Computed values

Within r2SCAN+U, the (011) surface of barium neodymium cobalt oxide (BaNd₂CoO₅) (space group Immm, #71) (outermost layer half a plane of Ba, subsurface O) (remark: 4f moments left out) is found to have a site-projected magnetic moment of the outermost Co atoms of 2.46 μ_B.
Within r²SCAN, a hole trapped by its own lattice distortion in rhombohedral LaGaO₃ is found to have an EST of 0.34 eV, a trap level above the valence band edge of 1.28 eV and a lattice distortion energy of 0.94 eV.
Within HSE, the Hᵢ defect in ordered Sr₀.₅Ca₀.₅Se (space group P4/nmm, #129) is found to have a transition level ε(+1/−1) measured from the VBM of 1.71 eV and a transition level ε(+1/−1) measured down from the CBM of 1.29 eV.
VSbSe (space group C2/m) was studied in r2SCAN+rVV10, where its exfoliation energy normalised by in-plane area equals 23.4 meV/Å², its exfoliation energy per atom equals 91 meV/atom, its exfoliation energy from a more stable stacking equals 24.3 meV/Å², its density of states D(EF) of the free-standing layer equals 0.39 per eV per atom and its Φ_monolayer equals 4.64 eV.
Within r²SCAN, the (001) surface of TaNiGe (space group Pnma) (ending in Ni over Ge) is found to have a vertical relaxation of surface nickel (negative towards the centre of the slab) of -0.17 Å.
Within r2SCAN with HSE06 band edges, the Li_Cd defect in ordered Cd₀.₅Zn₀.₅S (space group Pmc2₁, #26) is found to have a transition level ε(+1/0) measured from the VBM of 0.07 eV, a donor ionization energy (+1/0) of 2.55 eV, an acceptor ionization energy (0/−1) of 0.25 eV and a transition level ε(0/−1) measured down from the CBM of 2.37 eV.
The Ti_Zn defect in cubic ZnSe was studied in r2SCAN with HSE06 band edges, where its free-to-bound emission linewidth at 300 K (hole capture in charge state 0) equals 0.31 eV.
Within r2SCAN with HSE06 band edges, the Sn_In defect in bixbyite In₂O₃ (site 8a at 0 0 0, in the growth that favours it most) (remark: Its formation energy is below zero at every Fermi level, so either the crystal takes up this defect in bulk, or a competing phase that would limit it isn't listed) is found to have a ΔHf (EF = E_VBM + Eg/2) of -1.76 eV.
Ta vacancy in Rb2CuTaSe4 (space group Fddd) was studied in r2SCAN+rVV10 with HSE06 band edges (remark: further charges may be stable), where its transition level ε(+1/0) measured from the VBM equals 1.04 eV, its donor ionization energy (+1/0) equals 1.87 eV, its acceptor ionization energy (0/−1) equals 1.61 eV, its transition level ε(0/−1) measured down from the CBM equals 1.29 eV, its transition level ε(−1/−2) measured from the VBM equals 2.67 eV and its transition level ε(−1/−2) measured down from the CBM equals 0.23 eV.
A neutral Se vacancy in PdSe (space group P42/m) (Se-rich) was studied in r²SCAN, where its defect formation energy (no ionic relaxation) equals 3.11 eV and its change in net magnetic moment equals 0.0 μ_B.
The (100) surface of topaz (Al₂SiO₄F₂) (outermost layer half a plane of O₂F₄, subsurface 2 Al, from the bulk band edges) was studied in r²SCAN, where its IP equals 10.6 eV.
Within r²SCAN, the (001) surface of La₃SbN₂ (space group Pmmn, #59) (outermost layer Sb, subsurface 2 La, from the bulk band edges) is found to have a conduction band minimum below the vacuum level of 2.6 eV.
Within r2SCAN with HSE06 band edges, the Vac_O defect in Dy₂OS₂ (space group P2₁/c, #14) (in the growth that favours it most) (remark: further charges may be stable) is found to have a ΔHf (EF = E_VBM + Eg/2) of 0.71 eV.
Within r2SCAN with HSE06 band edges, Sn vacancy in Ca2TiSnSi2O10 (space group P-1) is found to have a no. of unpaired e⁻ (charge -2) of 0.00, a no. of unpaired e⁻ (charge -3) of 1 and a no. of unpaired e⁻ (charge -4) of 0.00.
The (101) surface of B19 TiPd (space group Pmma, #51) (outermost layer Ti, subsurface Ti) was studied in r²SCAN, where its E_vac − EF equals 3.7 eV.
Within r²SCAN, the (001) surface of La₂SiO₄Se (space group Pbcm, #57) (outermost layer half a plane of LaSe, subsurface O) is found to have a vertical relaxation of surface lanthanum (negative towards the centre of the slab) of -0.28 Å and a vertical relaxation of surface selenium (negative towards the centre of the slab) of 0.03 Å.